Relaxed structures from a DFT study of interstitial H in amorphous In-Sn-Zn oxide (In:Sn:Zn = 4:1:1)

They can include metastable forms and reference structures, such as a clean host or a free molecule. Learned potentials proposed many of the starting structures, and made any amorphous part.

A periodic cell (HIn40O90Sn10Zn10, charge -1), relaxed in r2SCAN:
151
Lattice="12.619 0 0 0 12.619 0 0 0 12.619" pbc="T T T"
In 7.971 4.176 0.086
In 11.411 4.883 0.177
O 3.437 5.874 0.236
Zn 2.225 1.052 0.328
O 11.683 2.734 0.252
O 9.765 8.401 0.363
O 9.475 0.379 0.568
O 7.668 10.081 0.603
In 12.574 11.206 0.735
O 3.399 9.945 0.837
O 11.902 6.814 0.945
In 2.438 4.2 0.994
In 3.742 7.92 1.018
O 9.624 4.59 1.182
O 3.855 0.658 1.363
O 6.606 5.35 1.369
O 7.269 2.374 1.492
O 10.669 10.759 1.584
O 1.666 2.331 1.844
O 4.265 3.435 1.811
O 12.102 0.421 1.915
Sn 12.255 2.407 2.163
Zn 10.312 8.277 2.241
In 3.604 11.378 2.255
Sn 10.136 12.515 2.414
O 1.246 11.066 2.55
O 12.007 4.337 2.593
O 2.023 7.881 2.574
Sn 5.989 4.086 2.707
In 0.277 6.662 2.728
In 7.533 10.368 2.671
O 2.019 5.264 2.814
O 4.649 7.838 2.878
O 5.507 10.8 2.908
O 8.146 12.398 2.936
Sn 3.677 1.885 2.978
O 9.907 1.887 3.032
In 9.903 4.761 3.224
Sn 7.739 1.748 3.365
O 9.691 6.79 3.366
O 12.104 8.685 3.389
O 9.337 9.56 3.516
O 5.665 2.154 3.744
O 7.827 3.844 3.718
Sn 1.4 9.381 3.773
O 3.054 0.172 3.863
In 3.464 6.57 4.002
O 7.005 8.79 3.989
In 0.74 12.548 4.043
O 5.063 5.106 4.121
O 12.614 1.948 4.171
O 3.224 10.171 4.223
Sn 5.13 9.301 4.262
O 10.858 12.236 4.343
In 1.172 4.306 4.479
O 2.873 2.864 4.554
In 10.96 10.104 4.606
O 12.497 6.035 4.675
In 8.619 7.829 4.856
In 10.474 1.682 5.104
O 10.251 3.857 5.125
O 0.313 10.643 5.109
O 8.187 1.537 5.358
O 1.692 8.209 5.444
O 4.693 7.762 5.593
In 4.339 3.923 5.657
O 2.757 5.484 5.653
In 3.637 11.884 5.735
O 7.791 6.172 5.803
O 5.384 10.69 5.809
In 8.174 4.162 5.928
O 10.451 8.502 5.939
O 1.571 0.096 6.088
In 12.413 7.525 6.167
Zn 1.041 1.903 6.371
O 0.715 3.787 6.425
O 6.246 3.501 6.62
O 4.496 0.929 6.846
In 6.537 1.43 6.763
O 11.588 1.702 6.837
In 3.263 8.434 6.956
O 7.707 8.677 7.032
In 11.349 4.138 7.094
In 6.282 6.982 7.076
In 0.763 10.969 7.189
O 2.862 10.529 7.264
Zn 6.281 10.013 7.401
O 3.578 3.74 7.583
O 9.396 3.733 7.579
In 1.891 5.233 7.623
O 12.311 5.973 7.635
O 12.455 9.128 7.699
In 9.675 8.828 7.925
O 5.045 8.572 8.228
O 2.26 7.256 8.301
O 9.97 10.828 8.292
O 7.689 1.332 8.413
Sn 3.466 1.839 8.396
O 1.449 1.992 8.397
O 6.696 11.325 8.714
O 12.541 12.111 8.738
Sn 11.987 1.464 8.781
In 5.555 4.598 8.796
O 9.752 6.987 8.764
In 8.609 12.193 8.977
Zn 3.47 10.984 9.068
O 11.797 3.466 9.2
Zn 1.006 8.546 9.158
In 8.745 2.879 9.348
Zn 11.512 6.298 9.383
O 4.947 2.612 9.486
O 7.56 4.57 9.482
O 3.213 0.24 9.597
O 10.148 1.1 9.58
O 2.004 4.739 9.632
H 7.562 8.996 9.781
O 1.636 10.329 9.783
Zn 11.389 10.845 9.779
Zn 8.704 6.063 10.052
O 4.715 6.029 10.198
In 4.885 8.177 10.316
Zn 1.361 12.433 10.265
O 0.288 7.307 10.473
In 0.966 3.291 10.615
O 7.038 8.993 10.591
O 10.564 9.301 10.636
O 4.41 10.282 10.601
O 0.138 1.382 10.71
In 6.25 11.184 10.781
In 2.177 6.234 11.003
O 8.258 11.851 11.061
O 10.677 6.039 11.167
O 2.995 8.06 11.391
In 4.73 2.129 11.511
O 8.844 2.552 11.483
O 11.293 11.769 11.585
In 10.767 1.23 11.706
O 7.723 6.156 11.715
In 2.286 9.993 11.739
O 5.855 0.419 11.757
O 2.736 2.623 11.858
O 6.05 3.64 11.893
Sn 11.513 7.966 11.874
In 5.477 5.64 12.145
O 0.894 4.764 12.187
O 1.591 12.028 12.227
In 9.579 10.61 12.282
O 5.547 7.783 12.449
In 7.666 1.027 12.468
In 7.648 8.063 12.545
O 0.314 9.334 12.505

A periodic cell (HIn40O90Sn10Zn10, charge -1), relaxed in HSE06:
151
Lattice="12.619 0 0 0 12.619 0 0 0 12.619" pbc="T T T"
In 7.992 4.218 0.048
O 11.735 2.736 0.249
In 11.448 4.881 0.199
Zn 2.302 1.026 0.307
O 3.467 5.894 0.269
O 9.765 8.362 0.315
O 9.478 0.462 0.549
O 7.694 10.055 0.606
In 12.56 11.214 0.735
O 3.376 9.928 0.874
In 2.485 4.196 0.991
O 11.885 6.82 0.997
In 3.803 7.935 1.054
O 9.652 4.534 1.156
O 3.866 0.608 1.406
O 6.631 5.325 1.368
O 7.251 2.382 1.53
O 10.644 10.808 1.553
O 1.714 2.316 1.833
O 4.28 3.399 1.807
O 12.08 0.425 1.894
Sn 12.338 2.38 2.151
Zn 10.32 8.055 2.158
In 3.626 11.349 2.294
Sn 10.112 12.55 2.378
O 12.025 4.271 2.625
O 1.242 11.054 2.563
Sn 6.019 4.025 2.669
In 0.343 6.68 2.732
O 2.101 7.874 2.663
In 7.556 10.327 2.672
O 2.038 5.264 2.79
O 4.742 7.857 2.906
O 5.528 10.748 2.916
O 8.119 12.371 2.862
Sn 3.685 1.864 2.983
O 9.839 1.875 3.066
In 9.905 4.599 3.199
O 9.695 6.628 3.338
Sn 7.707 1.696 3.39
O 12.145 8.667 3.369
O 9.361 9.384 3.362
O 5.655 2.115 3.736
O 7.813 3.8 3.748
Sn 1.403 9.384 3.807
O 3.069 0.164 3.887
In 3.55 6.561 3.987
In 0.77 12.517 4.04
O 5.082 5.059 4.075
O 12.59 1.849 4.157
O 7.068 8.938 4.224
O 3.228 10.168 4.237
Sn 5.147 9.322 4.322
O 10.736 12.179 4.305
O 2.88 2.876 4.529
In 1.222 4.365 4.484
In 10.923 10.063 4.476
O 12.537 6.069 4.664
In 8.661 7.736 4.742
In 10.439 1.615 5.107
O 10.22 3.797 5.138
O 0.241 10.656 5.084
O 8.152 1.418 5.353
O 1.631 8.284 5.51
In 4.354 3.921 5.638
O 2.782 5.508 5.625
O 4.677 7.782 5.619
O 7.792 6.233 5.841
In 3.612 11.895 5.772
In 8.167 4.219 5.932
O 10.39 8.518 5.9
O 5.339 10.709 5.859
O 1.552 0.078 6.073
In 12.379 7.536 6.174
Zn 1.004 1.899 6.326
O 0.701 3.796 6.383
O 6.262 3.486 6.561
O 4.501 0.946 6.848
In 6.541 1.433 6.772
O 11.553 1.707 6.837
In 3.228 8.449 6.965
In 11.347 4.117 7.079
In 6.268 7.016 7.14
In 0.717 10.96 7.154
O 2.807 10.541 7.282
O 7.614 8.678 7.388
O 3.531 3.734 7.525
Zn 6.215 10.056 7.481
O 9.388 3.82 7.593
In 1.88 5.229 7.607
O 12.297 5.963 7.609
O 12.409 9.136 7.706
In 9.652 8.842 7.916
O 1.447 1.976 8.337
O 2.222 7.244 8.273
O 4.934 8.634 8.272
O 9.933 10.834 8.329
O 7.735 1.353 8.384
Sn 3.454 1.861 8.365
O 6.646 11.439 8.727
O 12.544 12.116 8.719
Sn 12.005 1.468 8.772
In 5.562 4.687 8.792
O 9.806 7.032 8.804
In 8.597 12.21 9.002
Zn 0.995 8.556 9.15
Zn 3.442 10.986 9.094
O 11.827 3.462 9.174
In 8.75 2.897 9.331
O 4.927 2.686 9.43
Zn 11.546 6.3 9.387
O 7.555 4.57 9.493
O 3.216 0.275 9.576
O 10.168 1.128 9.587
O 1.988 4.749 9.628
H 7.428 8.949 9.67
O 1.633 10.323 9.826
Zn 11.377 10.87 9.778
Zn 8.692 6.077 9.998
O 4.689 6.058 10.24
In 4.864 8.216 10.345
Zn 1.368 12.43 10.262
O 0.317 7.317 10.49
O 7.004 9.009 10.536
In 0.974 3.304 10.627
O 4.407 10.321 10.645
O 0.163 1.401 10.688
O 10.598 9.329 10.678
In 6.23 11.238 10.771
In 2.221 6.236 10.999
O 8.244 11.847 11.076
O 10.743 6.034 11.197
In 4.758 2.187 11.433
O 3.001 8.065 11.42
O 8.831 2.583 11.463
O 11.289 11.8 11.588
O 5.875 0.49 11.731
In 10.786 1.254 11.697
O 7.739 6.177 11.692
O 2.771 2.619 11.848
In 2.264 9.978 11.778
O 6.057 3.673 11.902
Sn 11.527 7.961 11.868
O 0.937 4.768 12.202
In 5.492 5.665 12.162
O 1.585 12.018 12.233
In 9.59 10.607 12.271
In 7.667 1.078 12.478
O 5.57 7.793 12.461
In 7.662 8.094 12.463
O 0.303 9.328 12.543

A periodic cell (In40O90Sn10Zn10), relaxed in r2SCAN:
150
Lattice="12.619 0 0 0 12.619 0 0 0 12.619" pbc="T T T"
In 7.919 4.139 0.076
O 11.72 2.756 0.225
In 11.376 4.92 0.189
O 3.4 5.913 0.273
O 9.762 8.446 0.281
Zn 2.066 1.099 0.361
O 9.565 0.44 0.529
O 7.711 10.164 0.548
In 12.608 11.174 0.707
O 3.429 10.001 0.79
In 2.405 4.239 1.013
O 11.807 6.873 0.994
In 3.71 7.969 1.032
O 9.589 4.565 1.163
O 3.862 0.784 1.254
O 7.287 2.334 1.387
O 6.608 5.282 1.39
O 10.703 10.771 1.539
O 4.266 3.503 1.82
O 12.157 0.442 1.914
O 1.65 2.376 1.902
Sn 12.209 2.439 2.175
Zn 10.315 8.237 2.173
In 3.647 11.452 2.169
Sn 10.178 12.519 2.375
O 1.984 7.91 2.475
O 1.266 11.076 2.513
O 11.981 4.382 2.553
In 7.564 10.373 2.61
In 0.266 6.665 2.732
Sn 5.961 4.139 2.81
O 2.03 5.291 2.871
O 4.595 7.848 2.91
O 5.533 10.835 2.852
O 8.189 12.413 2.867
Sn 3.667 1.945 2.965
O 9.963 1.913 2.993
In 9.879 4.763 3.197
Sn 7.755 1.762 3.281
O 9.675 6.791 3.372
O 12.121 8.668 3.421
O 9.374 9.563 3.469
O 5.684 2.165 3.675
O 7.831 3.854 3.706
Sn 1.424 9.391 3.722
O 3.091 0.2 3.773
O 7.012 8.809 3.969
In 0.712 12.552 3.99
In 3.418 6.599 4.067
O 0 1.991 4.184
O 5.04 5.141 4.214
Sn 5.133 9.349 4.202
O 3.24 10.21 4.181
O 10.901 12.243 4.312
In 1.206 4.31 4.513
O 2.912 2.876 4.605
In 10.982 10.1 4.608
O 12.505 6.014 4.687
In 8.679 7.906 4.834
In 10.462 1.688 5.088
O 10.216 3.878 5.12
O 0.35 10.632 5.08
O 8.204 1.495 5.273
O 1.786 8.118 5.331
O 4.716 7.802 5.571
In 3.642 11.904 5.681
In 4.353 3.913 5.773
O 2.82 5.47 5.772
O 5.397 10.717 5.772
O 7.734 6.238 5.857
O 1.598 0.1 6.016
In 8.182 4.203 5.957
O 10.463 8.524 5.977
In 12.436 7.536 6.138
Zn 1.056 1.907 6.318
O 6.294 3.473 6.5
O 0.765 3.809 6.453
In 6.561 1.418 6.69
O 4.507 0.95 6.814
O 11.585 1.775 6.818
In 6.372 7.336 6.869
In 3.251 8.412 6.936
O 7.795 8.889 6.886
In 11.389 4.173 7.061
O 2.891 10.496 7.204
In 0.796 10.996 7.158
Zn 6.355 10.181 7.371
O 9.441 3.885 7.607
O 12.326 6.006 7.646
O 12.559 9.126 7.614
In 1.911 5.221 7.705
O 3.787 3.744 7.8
In 9.639 8.871 8.025
O 5.158 8.42 8.162
O 7.778 1.406 8.298
O 1.482 2.032 8.317
O 2.299 7.255 8.315
O 9.996 10.876 8.255
Sn 3.468 1.755 8.432
O 9.673 6.968 8.726
O 6.686 11.475 8.674
O 12.546 12.155 8.673
Sn 12.039 1.523 8.753
In 8.644 12.258 8.932
Zn 3.46 10.931 9.015
Zn 0.993 8.53 9.139
O 11.864 3.521 9.199
O 7.43 4.62 9.248
In 8.753 2.952 9.302
Zn 11.449 6.27 9.371
O 3.078 0.127 9.492
In 5.422 4.227 9.472
O 10.191 1.178 9.561
O 4.857 2.255 9.748
O 2.083 4.733 9.701
Zn 11.424 10.873 9.728
O 1.593 10.313 9.751
Zn 8.53 6.132 9.973
O 4.757 6.046 10.241
In 5.033 8.192 10.34
Zn 1.309 12.391 10.262
O 0.299 7.284 10.444
O 7.035 9.003 10.528
O 10.627 9.288 10.528
O 4.421 10.265 10.508
O 0.183 1.405 10.682
In 0.957 3.341 10.683
In 6.356 11.049 10.757
In 2.176 6.286 11.025
O 8.346 11.885 10.999
O 10.682 6.072 11.169
O 8.766 2.6 11.405
O 3.074 8.074 11.375
O 11.347 11.769 11.54
In 10.825 1.242 11.658
O 5.899 3.694 11.733
O 7.679 6.118 11.685
In 2.339 10.002 11.675
O 5.9 0.277 11.827
Sn 11.527 7.97 11.832
In 4.684 1.953 11.883
O 2.69 2.662 11.94
O 0.868 4.84 12.224
In 9.628 10.613 12.218
O 1.604 12.038 12.225
In 5.444 5.707 12.275
In 7.731 0.947 12.395
In 7.651 8.152 12.362
O 0.351 9.313 12.46
O 5.562 7.795 12.56
